Simulation summary

With r²SCAN, we obtain for WIr$_{2}$ intermetallic [No. 63] an unscreened plasma frequency along a of 7.07 eV, a plasma frequency along the b axis of 3.91 eV and a c-axis plasma frequency of 5.32 eV.